{"compound": "Ca₃In₂Si₃O₁₂ garnet", "method": "r²SCAN", "remark": "without LO-TO splitting", "highest zone-center phonon [cm⁻¹]": 984}
{"compound": "K2Sr(CO3)2", "space_group": "R-3m", "method": "r²SCAN", "remark": "without LO-TO splitting", "highest zone-center phonon [cm⁻¹]": 1427}